| crystal | space group | method | bulk modulus [GPa] |
|---|---|---|---|
| C2 Mo2 V1 | R$\bar{3}$m, no. 166 | r2SCAN | 293 |
| Ca3 Mg4 Sn4 | Immm, no. 71 | r2SCAN+rVV10 | 46 |
| Cs1 Tl4 Zn1 | Cmcm, no. 63 | r2SCAN | 24 |
| Cu1 La3 Pt2 | Pnma, no. 62 | r2SCAN+rVV10 | 67 |
| Mg2Fe2Ti2VO4(PO4)5 | P1 | r2SCAN+U | 131 |
| Au1 Ba1 Pt1 | P$\bar{6}$m2, no. 187 | r2SCAN | 66 |
| Co1 Ni1 Si1 | Pnma, no. 62 | r2SCAN | 210 |
| Hf2 In5 | P4/mbm, no. 127 | r2SCAN+rVV10 | 86 |
| Sc10Ge3Te3 | P-62m | r2SCAN | 82 |
| Hf3 N8 Y5 | R$\bar{3}$m, no. 166 | r2SCAN+rVV10 | 213 |
| Ni4CuZn3 | I4/mmm | r2SCAN | 177 |
| Ca2Au3Pb2 | R-3m | r2SCAN+rVV10 | 63 |
| Cu3 O12 Ru4 | Im$\bar{3}$, no. 204 | r2SCAN | 241 |
| Bi2 Ga4 Mn13 O28 Si2 | C2/m, no. 12 | r2SCAN+U | 138 |
| CaAl2As2 | R-3m | r2SCAN | 64 |
| Sr9Ge5 | P63/m | r2SCAN | 32 |